Simulation summary

Task: estimate the spline MEAM (force field) result for BC8 silicon.
Answer: G_VRH 83.09 GPa, Hill-averaged Young's modulus 213.4 GPa, energy difference ΔE with respect to the Cmcm phase -35.09 meV per atom, Hill-averaged Poisson ratio 0.284, hardness (Vickers, empirical estimate) 12.55 GPa and polycrystalline longitudinal sound velocity 10.08 km s⁻¹
Experimentally, Si (Fd-3m) has a shear modulus of 66.5 GPa, a Young's modulus of 163 GPa (single crystal, listed for {111} crack plane), a Poisson's ratio of 0.27 (single crystal, in (100) plane) and a longitudinal speed of sound of 9.1 km/s. Experimentally, Si (diamond, Fd-3m) has a Knoop hardness of 1150 kgf/mm² (300 K).